crystal & space group & system & functional & surface energy [J/m²] \\
\hline
ordered ZnSe$_{0.2}$S$_{0.8}$ & I$\bar{4}$, No. 82 & (130) surface & r2SCAN+rVV10 & 0.85 \\
silver zinc indium telluride AgZn$_{2}$InTe$_{4}$ & I$\bar{4}$, No. 82 & (102) surface & r2SCAN meta-GGA & 0.30 \\